Calculated properties

According to RPBE-D3//r2SCAN+rVV10, atomic F adsorbed on amorphous SiO2 with 4.1 Si-CH3 per nm² (coverage 0.69 per nm²) (remark: not checked against measurements; one small patch, and a learned potential made the glass; at best metastable, as a reacted form is lower in r2SCAN+rVV10) has an adsorption energy E_ads (negative = exothermic) of -1.56 eV and an E(adsorbate/surface) − E(surface) − ½E(F2) of -0.58 eV.